Crystal	Space group	Functional	Remark	Computed least direct gap [eV]
beta-strontium cyanamide	-	PBE0	-	6.09
Cs₂ZnGe₃S₈	P2₁/c, monoclinic	HSEsol	it relaxed far from the starting structure	3.31